{"compound": "w-AlN", "method": "LDA", "calculated band gap [eV]": 4.41, "experiment": "band gap 6.2 eV (2H, 300 K)"}